Crystal	Symmetry	Case	Method	Remark	Highest zone-center phonon frequency [cm⁻¹]
LuCuO2	P63/mmc	-	MACE-MPA-0 (machine-learned potential)	without LO-TO splitting	691
CrPt9Cu2	P4/mmm	-	r²SCAN	doubtful; without LO-TO splitting	213
CaPdAgPb2	I-4m2	-	PET-OMat-S (machine-learned potential)	without LO-TO splitting	144
cubic PtCa2	Fm-3m, no. 225	-	SevenNet-l3i5 (machine-learned potential)	without LO-TO splitting	199
tetragonal Ni3Ru4	I4/mmm, no. 139	-	PET-OMat-S (machine-learned potential)	without LO-TO splitting	259
tetragonal Co6PtMo	P4/mmm, no. 123	-	PET-OMat-S (machine-learned potential)	without LO-TO splitting	227
trigonal W3Si5C8	P3m1, no. 156	-	PET-OMat-S (machine-learned potential)	without LO-TO splitting	841
ScPd2	Fd-3m	-	PET-OMat-S (machine-learned potential)	without LO-TO splitting	295
PuSi	F-43m	-	DFT-LDA	not the ground state; without LO-TO splitting	257
monoclinic VCrCa2O6	C2/m, no. 12	-	MACE-MPA-0+D3(BJ) (machine-learned potential)	without LO-TO splitting	810
tetragonal ZnAu2Ti	P4/mmm, no. 123	on the lattice of TiAu2Al	GGA-PBEsol	without LO-TO splitting	219
tetragonal ordered In0.75Ga0.25Sb	P4/mmm, no. 123	-	PET-MAD-S 1.6 (machine-learned potential)	without LO-TO splitting	145
Ge2SeS3	Pmc21	-	PET-OMat-S (machine-learned potential)	without LO-TO splitting	456
Ti3MoCu3	R3m	-	SevenNet-0 (machine-learned potential)	doubtful: it relaxed to a cell whose proportions differ from the given one's by over 8%; without LO-TO splitting	237
hexagonal Sn2N2Se	P63/mmc, no. 194	-	GGA-PBEsol	without LO-TO splitting	544
YTiNbIr2	I-4m2	-	GGA-PBEsol	without LO-TO splitting	288